r2SCAN+rVV10 gives the reaction Ru(dmbd)(CO)3 → Ru(dmbd)(CO)2* + CO (neutral ligand's displacement; dmbd = 2,3-dimethylbutadiene) on hydroxyl-terminated α-Al2O3(0001), 15.3 bridging OH per nm² (1.37 nm² cell) a formed Ru-O bond length in the final state (FS) of 2.34 angstrom.
HSE06 gives N on O's site in amorphous In-Ga oxide (In:Ga = 2:1) (at an O site originally bonded to In at 2.08 Å, In at 2.14 Å, In at 2.15 Å, In at 2.40 Å) (remark: a learned potential made the glass; not checked against measurements, and a related check on crystals missed; a single hole may be bound too weakly; one site in one model) a charge-state transition level (+/0) under the CBM of 1.19 eV, a charge-state transition level (0/-) under the CBM of 0.61 eV, a charge-state transition level (+/0) referenced to the VBM of 1.34 eV and a charge-state transition level (0/-) referenced to the VBM of 1.92 eV.
r2SCAN+rVV10 gives the reaction BuCCH → C6H9* + H* (by C-H scission, opening one of the surface's Si-O bonds; BuCCH = 1-hexyne) on methylated amorphous SiO2 with 2.8 Si-CH3/nm² and 1.4 OH/nm² (model of SiOCH) (1.45 nm² cell) (remark: one patch of a glass that a learned potential made; the slab may have a lower form) a H–O separation at the saddle point for the bond that forms of 1.19 angstrom, a C–Si separation at the saddle point for the bond that forms of 2.11 angstrom, a d_TS(C–H) of the bond cleaved in the reaction of 1.37 angstrom, a d_TS(O–Si) of the bond cleaved in the reaction of 1.85 angstrom and a lower limit on the imaginary-mode wavenumber at the TS of 942 cm-1.
r2SCAN+rVV10 predicts that AlMe2Cl adsorbed on Si(111), with one OH on each top Si atom (coverage 0.87 per nm², intact) (remark: an idealized termination; some Bader basins are ill defined) has a Q_Bader(adsorbate), net of 0.08 e.
transition-state theory on optB88-vdW//r2SCAN+rVV10 (no better than guessing on published processes) predicts that the initial uptake of HfCl4 after the inhibitor benzotriazole (100 Pa; a full layer wherever it stays) on uncovered W(110) vs. NH2/NH-terminated amorphous Si3N4 (4.3 and 4.3 per nm² respectively) (precursor at 10 Pa) (remark: r2SCAN+rVV10 missed its lab check on sticking probabilities; first steps on ideal surfaces, not a film's selectivity; one patch of a glass that a learned potential made; the limits are for a further step that takes 1 s or no time; the slab has a lower form; this approach missed its lab check on selectivity; uptake on Si3N4 is rough; uptake on W(110) may be too high) has a lower limit of the common logarithm of the W(110)-to-Si3N4 uptake-rate ratio at 250 °C of 16.0, a lower limit of the common logarithm of the W(110)-to-Si3N4 uptake-rate ratio at 350 °C of 11.5, a maximum log10 ratio of uptake rates, W(110) over Si3N4, at 250 °C (upper bound) of 17.4 and a maximum log10 ratio of uptake rates, W(110) over Si3N4, at 350 °C (upper bound) of 15.5.
B3LYP-D4/C-PCM predicts that the first transition state in the aqueous cleavage of the Si-O bond of Si(CH2SiH3)(OH)2-OSiH3 (a cluster model of a low-k film or a silane's monolayer) by water (3 further explicit waters, in pure water, associative path; at this point: Si-O forms and 2 H transfers) has a Si(central)–O(leaving) bond length of 1.766 angstrom, an absolute value of the imaginary frequency of 680 cm-1, a length of the partially formed Si-O bond of 1.835 angstrom and a forming bond–leaving group bond angle of 174 deg.
LDA on r2SCAN+rVV10 geometries predicts that Gd impurity replacing Hf at the 180° DW on (100) in the polar o-phase (Pca2_1) of Hf0.5Zr0.5O2 (with the tetragonal pattern reversed and the polar layers in register, cations ordered in planes that alternate along c, charge -1, defect at (0, 0, 0) of the non-polar parent's cell, one defect per 51 Å² of wall, wall moving with oxygen crossing the cation plane) (remark: not checked against measurements; uncorrected for its images' field, which can attract the wall) has a ΔE‡ of the domain-wall step through the defect, easier direction of 0.012 eV, an energy barrier for the domain wall to step through the defect in the harder direction of 0.180 eV, a largest overall uphill energy for the domain wall to get past the defect, easier of the two directions of 0.336 eV and a highest overall energy barrier for domain-wall motion past the defect in the harder direction of 0.339 eV.
r2SCAN-D4//ωB97X-D3(BJ) predicts that the gas-phase dissociative electron attachment e⁻ + MoO2(NMe2) → MoO2 + NMe2⁻ (remark: not checked against measurements) has a 0 K thermochemical threshold energy of 3.38 eV.
B2GP-PLYP-D3(BJ)//ωB97X-D3(BJ) predicts that ClO2F → ClO2 + F (gas phase) (remark: not checked against measurements) has a BDE at 0 K of 2.00 eV.
B2GP-PLYP-D3(BJ)//ωB97X-D3(BJ) predicts that gaseous CFBrI2 (name: bromofluorodiiodomethane) has an IP_vert of 9.34 eV.
harmonic transition-state theory on rev-vdW-DF2 predicts that the reaction of Rh(CH3CH(CH2)CH3)F5* with H* to form RhF5* and CH3CH(CH3)CH3* on Al/Rh-terminated RhAl(110) (remark: this method missed its lab check on barriers; only an estimate, as no saddle converged; a reactant or product has no intact minimum) has a base-10 logarithm of the per-site reverse rate constant in s⁻¹ at 300 °C and unit coverages of -13.5.
PBE0-D3(BJ)//ωB97X-D3(BJ) gives gaseous MoO2(acac)⁻ (triplet, anion of: (acetylacetonato)dioxomolybdenum) (remark: the singlet is spin-contaminated, so the true gap is probably about twice this; a ground state's spin is unsure) a ΔE_elec(singlet − triplet) of 0.03 eV.
B2GP-PLYP-D3(BJ)//ωB97X-D3(BJ) gives gaseous GaBr3(CO) (name: tribromo(carbonyl)gallium) (remark: not checked against measurements) an IP_vert of 10.60 eV, an adiabatic ionisation energy of 9.92 eV, a vertical electron affinity of 0.17 eV, an adiabatic electron affinity EA_ad of 1.87 eV and an anion VDE of 2.95 eV.
r2SCAN+rVV10 gives a freestanding (111)-oriented nonpolar Pbcn HfO2 thin film with a thickness of 5 cation layers (indexed on a 4.9 × 5.7 × 5.2 Å cell, at -1.5% biaxial strain, bare) (remark: not checked against measurements; the film left that phase as it relaxed, and what it became depends on the search; the k-mesh can miss a band edge) a VBM depth below the mean vacuum level of the two faces of 7.35 eV, a depth of the conduction band minimum below the vacuum level, averaged over both faces of 2.78 eV and a computed bandgap energy (counting any surface states) of 4.57 eV.
ωB97M-V//ωB97X-D3(BJ) predicts that gaseous BH(NEtMe) (name: (ethylmethylamido)hydridoboron) (remark: not checked against measurements; the ion is at best metastable) has an adiabatic electron affinity EA_ad of -0.02 eV and an anion VDE of 0.23 eV.
LAK ΔSCF on r2SCAN geometries predicts that an O atom (neighbours Zn at 1.90 Å (which has 4 O), In at 2.15 Å (5 O), In at 2.17 Å (6 O), In at 2.35 Å (6 O)) in amorphous In-Ga-Zn oxide (In:Ga:Zn = 3:1:2) (defect-free, quenched sample 3) (remark: not checked against measurements; a learned potential made the glass) has a core-electron binding energy shift ΔCEBE of O 1s from the O mean in the defect-free film of 0.54 eV.